| Formula | Space group | Case | Theory | (1+/0) donor level above the valence band [eV] | (1+/0) donor level below the conduction band [eV] |
|---|---|---|---|---|---|
| Ba4TiN4 | P-1 | N-site S, 2i site at (0.08, 0.64, 0.14) | r²SCAN with HSE06 band edges | 1.28 | 0.39 |